Compound  Space group  Theory  Result
Gd1 Sc1 Si1  I4/mmm  r2SCAN  reflectivity at 450 nm 43 %; reflectivity at 550 nm 49 %; reflectivity at 633 nm 50 %; reflectivity at 650 nm 50 %
YScO3  P63/mmc  r2SCAN  compression modulus 165 GPa
Nb1 V6 W2  P-1  r2SCAN  Fermi-level DOS projected onto Nb 4d orbitals (per eV per Nb atom) 0.61; Fermi-level DOS projected onto V 3d orbitals (per eV per V atom) 1.09; Fermi-level DOS projected onto W 5d orbitals (per eV per W atom) 0.49
Sr3B2S6  C2/c  r2SCAN  energy separation between the two highest valence bands 0.04 eV